Calculated properties

Calculations on AlPt2Sc2 (#71) (in the Sc2Co2Al lattice) with PET-OMat-S (machine-learned potential) yield a Hill-averaged shear modulus GH of 62.74 GPa, an aggregate Young's modulus Y (VRH) of 173.2 GPa, a Voigt-Reuss-Hill Poisson ratio ν_VRH of 0.380, a polycrystalline longitudinal sound velocity of 5.550 km s⁻¹, a transverse acoustic velocity vT in polycrystalline form of 2.439 km s⁻¹ and a Debye characteristic temperature from elastic data of 325.6 K.
With HSE06, we obtain for SrHOCl (P63mc) a cell parameter a of 4.161 Å, a cell length c of 10.03 Å, a mass density of 3.094 g/cc and a mean NN distance of 1.816 Å.
With SevenNet-l3i5 (machine-learned potential), we obtain for K3SiCl7 (#127) a mean atomic volume of 29.2 A^3/atom.
With LDA, we obtain for AgLa3N3 (#123) (remark: doubtful: it includes the strain energy of another functional's geometry) a formation energy per atom of -1.26 eV atom⁻¹.
With vdW-DF3-opt1, we obtain for CH8N4O4S (P-1) (at 2 GPa) a calculated E_gap of 5.25 eV.
Calculations on Rh8HfZn3 (#156) with r2SCAN yield a mean atomic volume of 15.2 A^3/atom.
Calculations on CuMnO2 (P-1) with HSE06 yield a calculated E_gap of 2.05 eV.
Calculations on C2H12F6N6Ti (#12) with HSE06+D3 yield a calculated Eg (direct) of 4.483 eV.
With r2SCAN, we obtain for CuPdTi4 (#65) a formation energy per atom of -0.29 eV atom⁻¹.
Calculations on Pd2Rb3CsH8 (#81) (at a pressure of 2 GPa) with HSE06 yield a calculated E_gap of 4.31 eV.
Calculations on Mo3Cu (Pm-3n) with r2SCAN yield a mass density of 9.960 g/cc, a mean NN distance of 2.519 Å, a cell parameter a of 4.893 Å and an average distance from the Cu site to its 12 nearest neighbors of 2.735 Å.
Calculations on CrLi2NaO4 (#121) (at a pressure of 10 GPa) with TASK yield a net magnetic moment μ of 0.12 μB per atom.
With r2SCAN, we obtain for ZnNaCs2F6 (#225) a mean atomic volume of 16.5 A^3/atom.
With optB86b-vdW, we obtain for Nb2Ag (P4/nmm) a DOS within ~0.2 eV of EF of 0.864 states/eV per atom.
Calculations on Sc2CrMnCSi2 (Cm) (Cm order with 100% unlike pairs) with r2SCAN (remark: doubtful) yield a cell parameter a of 10.43 Å, a b-axis lattice constant of 3.585 Å, a cell length c of 6.696 Å, a mass density of 4.330 g/cc and a mean NN distance of 2.158 Å.
With PBEsol+DMFT, we obtain for SrFeCr2O8 (P-3m1) (-1% uniaxial strain along [11-20]) a maximum long-time d-shell magnetic moment in the paramagnetic phase of 4.571 Bohr magnetons and a largest instantaneous d-shell magnetic moment of 4.621 Bohr magnetons.
With HSE12s, we obtain for ScCs2I5 (#123) a mean atomic volume of 51.4 A^3/atom.
With PBEsol, we obtain for AlTaCo2 (#123) a calculated E_gap of 0.00 eV.
With LDA, we obtain for Ti4WCu3 (P4/mmm) a DOS within ~0.2 eV of EF of 1.232 states/eV per atom, a near-EF spin polarization of 0.57 % and a max. atomic spin moment ms of 0.362 Bohr magnetons.
Calculations on CH4As2O (#113) (at a pressure of 3 GPa) with optB88-vdW (remark: doubtful) yield a me* of 0.70 m_e.
Calculations on TiLi2Na2S2O2 (#12) (at a pressure of 8 GPa) with LDA yield a calculated E_gap of 0.00 eV.
With r2SCAN-L, we obtain for SnAgCa4N2 (#38) (+1.2% uniaxial deformation along [001]) a DOS within ~0.2 eV of EF of 0.276 states/eV per atom.
Calculations on PtHfSr2O6 (#225) (at a pressure of 10 GPa) with PBEsol yield a mean atomic volume of 12.3 A^3/atom.
Calculations on Ni3AlSi2 (P4/mmm) (at 2.5 GPa) with WC yield a DOS within ~0.2 eV of EF of 0.255 states/eV per atom.